Calculations on the reaction O-GaMe2* + Me2NNH2 → O-GaMe(NHNMe2)* + CH4 (co-reactant's ligand exchange; following O-H* + GaMe3 → O-GaMe2* + CH4; the grafted Ga is bonded to one O and one OH of the surface) on α-cristobalite SiO$_{2}$(101) slab with 4.9 single Si–OH groups per square nanometer of surface (lateral cell size 1.63 nm²) with r²SCAN+rVV10 (remark: this method missed its lab check on barriers) yield an activation energy from the adsorbed state of 1.21 eV, a relative energy of the TS (separated reactants = 0) of -0.08 eV and a reverse barrier height measured from the adsorbed product state of 0.76 eV.

With r²SCAN+rVV10, we obtain for the reaction Ta(NMe2)5 → Ta(NMe2)4* + NMe2* (dissociative adsorption) on bare Ge(100), with buckled dimers (p(2×2)) (1.28 nm² cell) (remark: this method missed its lab check on barriers) an activation energy from the adsorbed state of 0.48 eV, a saddle-point energy relative to the separated reactants of -0.90 eV, a reverse reaction barrier of 1.01 eV and a ΔE‡_overall, largest rise from any state to a subsequent one of 0.48 eV.